DFT results

According to r2SCAN+rVV10, a bilayer of BiTeCl (Te-Bi-Cl from the bottom) on BiTeCl (Cl-Bi-Te from the bottom) with its upper layer shifted 5/12 of the cell's long diagonal from AcB BcA stacking (sites lettered from the bottom, anions in capitals, AcB CaB is at 1/3) (remark: not checked against measurements) has an energy relative to AcB CaB stacking of 12.35 meV per unit cell, a vertical separation between the closest atomic planes of neighboring layers of 3.406 angstrom and a potential step (top vacuum minus bottom vacuum) of -19.2 mV.